DFT results

formula & system & theory & remark & log10 of the equilibrium site occupancy (fraction of sites) by the intact molecule at 250 °C, neglecting reactions \\
\hline
amorphous Si3N4 with 4.3 NH2 and 4.3 NH per nm² & SiHCl3 adsorbed, 1.16 nm² cell, gas at 10 Pa & transition-state theory on rev-vdW-DF2//r²SCAN+rVV10 & not checked against measurements; includes a surface proton's move; one patch of a glass that a learned potential made; the slab has a lower form & -6.6 \\
amorphous SiO2 surface with an OH density of 4.1 nm⁻² & HfCl4 adsorbed on a full inhibitor layer of 1,3-diisopropylimidazol-2-ylidene (bound by IiPr + H* → C9H17N2*; 0.7 per nm²), 1.45 nm² surface unit cell, gas-phase pressure of 10 Pa & transition-state theory on ωB97M-V//r²SCAN+rVV10 & not checked against measurements; one patch of a glass that a learned potential made; the slab has a lower form; with estimated vibrations & 0.0 \\
Cu (111), bare & H2 adsorbed on a full inhibitor layer of pivalic acid (bound by tBuCOOH → C5H9O2* + ½ H2; 3.4 per nm²), 1.48 nm² surface unit cell, gas-phase pressure of 10 Pa & transition-state theory on optB88-vdW//r²SCAN+rVV10 & r2SCAN+rVV10 missed its lab check on layers' densities and losses & -8.8 \\
Mo (110), bare & Mo(CO)6 adsorbed on a full inhibitor layer of ethanol (bound by EtOH → C2H5O* + ½ H2; 5.9 per nm²), 1.54 nm² surface unit cell, gas-phase pressure of 10 Pa & transition-state theory on r²SCAN+rVV10 & not checked against measurements; with estimated vibrations & -9.6 \\
amorphous HfO2 surface with an OH density of 6.7 nm⁻² & Mo(CO)6 adsorbed, 1.19 nm² surface unit cell, gas-phase pressure of 10 Pa & transition-state theory on HSE06-D3(BJ)//r²SCAN+rVV10 & not checked against measurements; one patch of a glass that a learned potential made & -4.4 \\
clean TiN (100) facet & tricarbonyl(1,3-cyclohexadiene)ruthenium adsorbed on a full inhibitor layer of butanethiol (bound by BuSH → C4H9S* + ½ H2; 5.6 per nm²), 1.78 nm² surface unit cell, gas-phase pressure of 10 Pa & transition-state theory on rev-vdW-DF2//r²SCAN+rVV10 & not checked against measurements; its electronic state is in doubt; the reference layer relaxed to a lower form; with estimated vibrations & -11.6 \\
W (110), bare & tetrakis(dimethylamido)hafnium adsorbed on a full inhibitor layer of methanesulfonic acid (bound by MeSO3H → CH3SO3* + ½ H2; 6.1 per nm²), 1.48 nm² surface unit cell, gas-phase pressure of 10 Pa & transition-state theory on rev-vdW-DF2//r²SCAN+rVV10 & not checked against measurements; with estimated vibrations & -9.8 \\
Ru (0001), bare & (cyclopentadienyl)tris(dimethylamido)hafnium adsorbed on a full inhibitor layer of methanethiol (bound by MeSH → CH3S* + ½ H2; 6.3 per nm²), 1.57 nm² surface unit cell, gas-phase pressure of 10 Pa & transition-state theory on r²SCAN+rVV10 & not checked against measurements; with estimated vibrations & -9.4 \\
amorphous Al2O3 with 7.2 × 10¹⁴ F atoms/cm² & RuO4 adsorbed, 1.11 nm² surface unit cell, gas-phase pressure of 10 Pa & transition-state theory on r²SCAN+rVV10 & not checked against measurements; one patch of a glass that a learned potential made; the slab has a lower form & -3.8 \\